{"formula": "TiB (titanium monoboride)", "sg": "Cmcm, No. 63", "xc": "r²SCAN", "calculated density [g/cm³]": 4.60, "E_hull (compound itself excluded from the hull) [meV per atom]": -14, "E_coh [eV atom⁻¹]": 6.33, "D(E_F) [per eV per atom]": 0.46, "measured": "TiB (Pnma): density 4.5 g/cm³, cohesive energy 279 kcal/mol (298 K)"}
{"formula": "KNaS", "sg": "P4/nmm, No. 129", "xc": "r²SCAN", "calculated density [g/cm³]": 2.02, "E_hull (compound itself excluded from the hull) [meV per atom]": 6, "E_coh [eV atom⁻¹]": 2.92}
{"formula": "Na₃MgP", "sg": "P4/nmm, No. 129", "xc": "r²SCAN+rVV10, for the best-conducting or the mean polarisation", "lowest plasmon energy for the most conductive or the average polarisation [eV]": 1.92}
{"formula": "LuCO₃(OH)", "sg": "C2/m, No. 12", "xc": "r²SCAN+D4", "calculated density [g/cm³]": 4.41, "E_hull (compound itself excluded from the hull) [meV per atom]": 148}
{"formula": "Ca₄TiN₄", "sg": "P-1, No. 2", "xc": "r²SCAN with independent particles and HSE06's gap, where absorption reaches 1 per μm", "remark": "by direct transitions alone, 0.46 eV above the indirect gap", "absorption onset (α = 1 μm⁻¹) [eV]": 2.94}
{"formula": "K₂AgAuH₆", "sg": "I4/mmm, No. 139", "xc": "HSE", "computed band-gap energy [eV]": 2.6}
{"formula": "hexagonal molybdenum phosphide", "xc": "r²SCAN", "r2SCAN electron-phonon resistivity at 300 K in the lowest-resistivity direction [uOhm cm]": 9.09, "r2SCAN electrical resistivity anisotropy ratio (max/min)": 1.38, "Ziman resistivity ρ_e-ph at T = 77 K (r²SCAN) [uOhm cm]": 0.96, "r2SCAN phonon-limited TCR at 300 K [% per K]": 0.41, "τ_Drude (300 K, r2SCAN) [fs]": 14.5, "r2SCAN plasma frequency [eV]": 5.51}
{"formula": "YTa₂O₆", "sg": "Pmn2₁, No. 31", "xc": "r²SCAN, from the optical spectrum", "intraband plasma frequency [eV]": 2.92}